Calculated properties

KCs3BrICl2 (space group P4/mmm), +3% shear strain between [001] and [100] / LDA / average electron effective mass: 0.44 m₀
AlB2N3 (space group Cmc21), at 4 GPa / AM05 / average electron effective mass: 0.87 m₀
chalcopyrite MgSiAs2 (space group I-42d) / MS2 / average electron effective mass: 0.35 m₀
InPS2Te2 (space group C2), under biaxial strain of -1% in the (001) plane / r2SCAN+D3(BJ) / average electron effective mass: 0.42 m₀
PbHfO3 (space group P4mm) / rev-vdW-DF2 / average electron effective mass: 0.31 m₀
MgGeO3 (space group C2/m), under biaxial strain of +3% in the (001) plane / GLLB-SC / average electron effective mass: 0.38 m₀
InB7N8 (space group Cmm2), under 4 GPa / GFN1-xTB (tight binding) / average electron effective mass: 1.10 m₀
GeTeO4 (space group Cmmm), under 15 GPa / GGA-PBEsol (remark: doubtful: the gap is so narrow that the bands may be inverted) / average electron effective mass: 0.76 m₀